Computed values

According to r2SCAN+U, rhombohedral NiBO3 (space group R-3, no. 148) has a ρ of 4.68 g/cc.